Simulation summary

Formula & Functional & Result \\
\hline
β-PbF₂(110)/antifluorite Na₂Te(110) stack & r2SCAN+rVV10 with HSE06 band edges & valence band step from Na₂Te to PbF₂ -2.30 eV; conduction band step from Na₂Te to PbF₂ 0.408 eV \\
junction between InGaAs (In fraction 0.5) and In₀.₇₅Ga₀.₂₅As₀.₅P₀.₅ on a (001) InP substrate & HSE06 with spin–orbit coupling & conduction band step from In₀.₅Ga₀.₅As to In₀.₇₅Ga₀.₂₅As₀.₅P₀.₅ 0.110 eV; valence band step from In₀.₇₅Ga₀.₂₅As₀.₅P₀.₅ to In₀.₅Ga₀.₅As 0.198 eV; computed band gap of In₀.₅Ga₀.₅As 0.652 eV; computed band gap of In₀.₇₅Ga₀.₂₅As₀.₅P₀.₅ 0.960 eV \\
trigonal MgCl₂(0001) on top of tetragonal HfO₂(101) & r2SCAN+rVV10 & interface separation energy 0.343 J m-2; shortest film–substrate distance 3.21 Å; interface dipole Δ -0.635 eV \\
rhombohedral YOF(0001) on top of tetragonal Bi₂O₂Se(101) & r2SCAN+rVV10 & interface separation energy 0.265 J m-2; shortest film–substrate distance 2.85 Å; interface dipole Δ -0.182 eV \\